At the DFT (PBEsol) level, the point defect Pt<sub>i</sub> in Si (charge state q = 0) (remark: from a small supercell, whose images affect the defect strongly; rough, as an atom is too loosely held to be harmonic; rough, as it relaxed to another structure than r2SCAN's; that move may be an artifact of one k-point; rough, as its distortion may be an artifact of one k-point) shows a radial force constant of the shortest Pt–Si pair of 6.9 eV/Å², a radial force constant k<sub>r</sub> between Pt and each of the 2nd to 3rd closest neighbouring Si atoms of 6.2 eV/Å², a k<sub>stretch</sub>(Pt–Si) for the 4th–6th nearest Si of 5.3 eV/Å² and a Pt–Si stretching force constant for the 7th nearest Si atom of 0.1 eV/Å².

At the HSE06 hybrid DFT level, the point defect O<sub>As</sub> in GaAs (charge 0, spin 1/2, about C3v symmetry, nucleus: O with 3 Ga at 2.01 Å, part of the defect, 3.03 Å from the atom with the most spin) (remark: this charge is never the stable one) shows a p-projected spin magnetization within the atom's PAW sphere of 0.026 electrons.

According to r2SCAN+rVV10//rev-vdW-DF2, the bond scission of adsorbed CHNC that gives CNC* and H* on cobalt (0001) (remark: not checked against measurements) has a ΔE<sub>rxn</sub> (species adsorbed separately) of 0.19 eV.

At the r2SCAN+rVV10 level, a slab model of the orthorhombic Pca21 HfO<sub>2</sub> (101) surface (free-standing, 8 cation layers) (P ∥ c, 3 × (O → NH) per face, 36 Å² cell) (remark: not checked against measurements; it may have no barrier to the lower form; only metastable) shows an avg. bond length (cation layer no. 1 from the +P surface) of 2.079 Å, an avg. bond length (cation layer no. 2 from the +P surface) of 2.119 Å, an avg. bond length (cation layer no. 3 from the +P surface) of 2.126 Å, an avg. bond length (cation layer no. 4 from the +P surface) of 2.108 Å, an avg. bond length (cation layer no. 5 from the +P surface) of 2.104 Å and an avg. bond length (cation layer no. 6 from the +P surface) of 2.133 Å.

According to LAK on r2SCAN geometries, a Ga atom (neighbours O at 1.85, 1.85, 1.88 and 1.88 Å; nearest metal Ga at 3.02 Å; 2.41 Å from the defect) at an O vacancy holding two H (charge +1; as two H on metals; the missing O was bonded to 3 Ga and 1 Zn; nearest metals Ga at 1.8 Å, Ga at 2.0 Å, Ga at 2.4 Å, Zn at 2.5 Å and Ga at 3.5 Å) in amorphous In-Ga-Zn-O (In:Ga:Zn = 1:4:1) (remark: a learned potential made the glass; the structure isn't a minimum in HSE06; the isotropic part lacks core polarization; this form is never the stable one in HSE06) has a ⁶⁹Ga isotropic hyperfine coupling constant of -19.2 MHz, a ⁶⁹Ga principal hyperfine coupling (smallest in magnitude) of -18.6 MHz, a ⁶⁹Ga hyperfine principal value (intermediate in magnitude) of -19.3 MHz and a ⁶⁹Ga hyperfine tensor eigenvalue of greatest magnitude of -19.7 MHz.

At the RPBE-D3//r2SCAN+rVV10 level, BuSH adsorbed on amorphous SiO2 with 2.1 OSiMe3 and 2.1 OH per nm² (adsorbed without dissociation, 0.69/nm²) (remark: not checked against measurements; one small patch, and a learned potential made the glass; the surface is metastable, as it has a lower form) shows an adsorption energy (negative if bound) of -0.59 eV.

At the binary-encounter-Bethe (BEB) theory on Hartree-Fock orbitals with an ωB97M-V threshold level, gaseous GeFCl2 (name: dichlorofluorogermyl radical) (remark: not checked against measurements) shows a total electron-impact ionization cross section Q<sub>ion</sub>(100 eV) of 9.21 Å², a total electron-impact ionization cross section Q<sub>ion</sub>(200 eV) of 7.38 Å², a total electron-impact ionization cross section Q<sub>ion</sub>(500 eV) of 4.36 Å² and a total electron-impact ionization cross section Q<sub>ion</sub>(1000 eV) of 2.65 Å².

At the harmonic transition-state theory on optB88-vdW//rev-vdW-DF2 level, the elementary step CH<sub>3</sub>CHCH* → CH<sub>3</sub>CCH* + H* at the N/Ti-terminated (100) surface of TiN (remark: the same calculation in rev-vdW-DF2 missed its lab check on barriers) shows a log10 of the forward rate constant in s⁻¹ at 200 °C of -4.3, a log10 of the forward rate constant in s⁻¹ at 300 °C of -1.3, a log10 of the forward rate constant in s⁻¹ at 400 °C of 0.7 and a log10 of the reverse rate constant in s⁻¹ at 300 °C, per site at unit coverages of 10.2.

At the B2GP-PLYP-D3(BJ)//ωB97X-D3(BJ) level, the gas-phase dissociative ionization e⁻ + POF2 → POF + F⁺ + 2 e⁻ (remark: not checked against measurements) shows a thermodynamic threshold (T = 0 K) of 20.55 eV.

At the optB88-vdW//r2SCAN+rVV10 level, (cyclopentadienyl)tris(dimethylamido)hafnium adsorbed on a full inhibitor layer of pivalic acid (bound by tBuCOOH → C5H9O2* + ½ H2; 3.8 per nm²) on bare Ru(0001) surface (slab cell with a surface area of 1.57 nm²) (remark: not checked against measurements) shows an E<sub>ads</sub> of the molecule (negative = bound) of -0.83 eV.

According to RPBE ΔSCF on r2SCAN+rVV10 geometries, a surface Ti atom (bonded to 8 Si, and to N of the adsorbate; level with the adsorbate-free surface's top heavy atom; one of 2 alike) beside intact adsorbed benzotriazole on TiSi<sub>2</sub>(001) (Strukturbericht C54, clean surface) (areal coverage of 0.64 per square nanometer) (remark: its lab check passed, but had no case like this; the thin slab distorts; the surface is metastable, as it has a lower form) has a ΔBE(Ti 2p3/2) vs. the substrate peak of 0.55 eV.

According to LAK ΔSCF on r2SCAN geometries, an In atom (with a share of the trapped electrons; neighbours O at 2.10, 2.19, 2.20 and 2.24 Å; nearest metal In at 2.99 Å; 2.86 Å from the defect) at interstitial H (charge -1; as a hydroxyl; nearest metals Ga at 2.3 Å, Zn at 2.5 Å, In at 2.7 Å, In at 2.8 Å and Zn at 2.8 Å) in amorphous In-Ga-Zn-O (In:Ga:Zn = 2:1:1) (remark: not checked against measurements; a learned potential made the glass; it may ionize in a larger cell; metals trap two of the electrons, and in HSE06 such forms are almost never as stable as charge +1; includes a lasting rearrangement of the glass; without the cell's charged background, about 0.2 eV higher per unit of positive charge) has an In 3d chemical shift in binding energy, referenced to the average of all In sites in the defect-free film of -0.48 eV.

At the RPBE//rev-vdW-DF2 level, H transfer from adsorbed N<sub>2</sub>H<sub>4</sub> to adsorbed acac, giving Hacac* + NH<sub>2</sub>NH*, on Mo(321) (Hacac: acetylacetone (enol), acac: acetylacetonate) shows an activation energy relative to the separately adsorbed reactants of 1.31 eV.

At the r2SCAN meta-GGA level, Si dangling bond back-bonded to two Si and one O near the Al<sub>2</sub>O<sub>3</sub>/Si(001) interface (0.6 Å into the Si from interface 1, the upper (001) face of Si against Al2O3, total charge 0, reaction: Si• + NH3 → Si-NH2 + H) (remark: one path at one site in one model; the bonds that change differ from those named; the released atom ends up bonded, not free; only H's modes are counted; not checked against measurements) shows a forward-barrier shift from zero-point motion with hydrogen of -0.231 eV, a zero-point correction to the forward migration or reaction barrier for ²H of -0.164 eV, a zero-point vibrational energy correction to the reverse activation barrier, ordinary hydrogen (¹H) of -0.070 eV, a ZPVE correction to the reverse reaction barrier with D of -0.050 eV, a zero-point vibrational energy (ZPVE) correction to the energy of reaction, with H of -0.161 eV and a difference in zero-point energy between products and reactants, with deuterium of -0.114 eV.

At the ωB97X-D3(BJ) level, gaseous PbF⁻ (triplet, anion of: lead monofluoride) shows a ZPVE of 0.025 eV and a harmonic vibrational wavenumber of 399 1/cm.

According to transition-state theory on optB88-vdW//r2SCAN+rVV10, the reaction [C4H8O]H* + MoO2Cl2 → [C4H8O]MoOCl2(OH)* at a full inhibitor layer of butanal (bound by butanal + H* → C4H9O*; 3.0 per nm²), less one molecule per cell, on hydroxylated monoclinic ZrO<sub>2</sub>(-111) with 4.5 bridging OH nm⁻² (at a gas pressure of 10 Pa, in a 1.33 nm² simulation cell) (remark: not checked against measurements; the product can fall back, so it assumes a further step that takes 1 s; with estimated vibrations) has a log10 of the net turnover frequency in s⁻¹ at 250 °C, neglecting competing reactions of -18.7, a log10 of the net turnover frequency in s⁻¹ at 400 °C, neglecting competing reactions of -14.6 and a log10 of the net turnover frequency in s⁻¹ at 550 °C, neglecting competing reactions of -14.0.